{"formula": "SnGeBi4Se8", "sg": "Cm", "case": "2D sheet, 2 layers", "xc": "vdW-DF2", "cleavage energy [J/m2]": 0.31}
{"formula": "NpO2F2", "sg": "R-3m", "case": "2D sheet, 1 layer", "xc": "rVV10", "cleavage energy [J/m2]": 0.24}
{"formula": "Pb2GeBr6", "sg": "P-31m", "case": "2D sheet, 2 layers", "xc": "r²SCAN+rVV10", "cleavage energy [J/m2]": 0.17}
{"formula": "Ni5GeS2", "sg": "I4/mmm", "case": "2D sheet, 2 layers", "xc": "LDA", "cleavage energy [J/m2]": 0.47}
{"formula": "Ge4SSe2Te", "sg": "Pm", "case": "2D sheet, 1 layer", "xc": "rVV10", "cleavage energy [J/m2]": 0.48}
{"formula": "BSe", "sg": "R-3m", "case": "sheet, 2 layers", "xc": "r²SCAN+D3(BJ)", "cleavage energy [J/m2]": 0.30}
{"formula": "SnGeS2Se2", "sg": "P2_1/m", "case": "2D sheet, 4 layers", "xc": "rVV10", "remark": "doubtful: the cell may not be fully relaxed", "cleavage energy [J/m2]": 0.41}
{"formula": "Mo3S5Te", "sg": "Cm", "case": "2D sheet, 2 layers", "xc": "HSE06+D3", "cleavage energy [J/m2]": 0.39}
{"formula": "Re2CoO8", "sg": "P-3m1", "case": "2D sheet, 1 layer", "xc": "r²SCAN+rVV10", "cleavage energy [J/m2]": 0.47}
{"formula": "TiSnSe2Te2", "sg": "P2/m", "case": "sheet, 2 layers", "xc": "r²SCAN+D3(BJ)", "cleavage energy [J/m2]": 0.37}
{"formula": "GeC", "sg": "P2/m", "case": "2D sheet, 1 layer", "xc": "rVV10", "cleavage energy [J/m2]": 0.45}
{"formula": "V2O5", "sg": "P2_1/c", "case": "2D sheet, 1 layer", "xc": "r²SCAN+D3(BJ)", "cleavage energy [J/m2]": 0.37}
{"formula": "PH4Br", "sg": "P4/nmm", "case": "2D sheet, 1 layer", "xc": "r²SCAN+D3(BJ)", "cleavage energy [J/m2]": 0.57}
{"formula": "TlMoOCl4", "sg": "C2", "case": "2D sheet, 2 layers", "xc": "LDA", "remark": "doubtful", "cleavage energy [J/m2]": 0.30}
{"formula": "Ga2TeS", "sg": "P6_3mc", "case": "2D sheet, 4 layers", "xc": "r²SCAN+D3(BJ)", "cleavage energy [J/m2]": 0.31}
{"formula": "ThOI2", "sg": "R3m", "case": "2D sheet, 4 layers", "xc": "rVV10", "cleavage energy [J/m2]": 0.34}
{"formula": "VSe2", "sg": "Cmce", "case": "2D sheet, 1 layer", "xc": "r²SCAN+D3(BJ)", "cleavage energy [J/m2]": 0.42}
{"formula": "TiHf2S5Se", "sg": "Cm", "case": "2D sheet, 2 layers", "xc": "SCAN+rVV10", "cleavage energy [J/m2]": 0.29}
{"formula": "BiSBr", "sg": "P2_1/m", "case": "2D sheet, 5 layers", "xc": "rVV10", "cleavage energy [J/m2]": 0.31}
{"formula": "HfSeHBr", "sg": "R3m", "case": "2D sheet, 1 layer", "xc": "rVV10", "cleavage energy [J/m2]": 0.40}
{"formula": "Li2PtBr6", "sg": "P-31m", "case": "sheet, 2 layers", "xc": "HSE06+D3", "cleavage energy [J/m2]": 0.15}
{"formula": "ZrS2", "sg": "R-3m", "case": "2D sheet, 1 layer", "xc": "r²SCAN+D3(BJ)", "cleavage energy [J/m2]": 0.32}
{"formula": "Ta2BSe2", "sg": "R-3m", "case": "sheet, 2 layers", "xc": "rVV10", "cleavage energy [J/m2]": 0.52}
{"formula": "TiP2O6F2", "sg": "P-3m1", "case": "2D sheet, 3 layers", "xc": "r²SCAN+D3(BJ)", "cleavage energy [J/m2]": 0.29}